First-principles data

Q: What does SevenNet-l3i5 (machine-learned potential) give for ordered PtSi0.25Ge0.75 [Pm]?
A: The average volume per atom is 16.6 Å³ per atom.

Task: estimate the MEAM (force field) result for Pd3Co7 [P3m1] (uniaxial strain ∥ [1-100]: +1%, transverse dimensions constant).
Answer: strain-induced change in total energy 1.239 meV atom⁻¹ and longitudinal stress in uniaxial tension (+) or compression (−) 3.169 GPa

Task: estimate the SevenNet-l3i5+D3(BJ) (machine-learned potential) result for Al3NP2 [P3m1] (-1.5% (0001) biaxial strain) (remark: without LO-TO splitting).
Answer: highest-frequency Γ mode without LO–TO splitting 622 cm⁻¹

Task: estimate the DFT-LDA result for a 2D slab of TeMoO6.
Answer: density of states within about 0.2 eV of the Fermi energy 0.164 states/eV per atom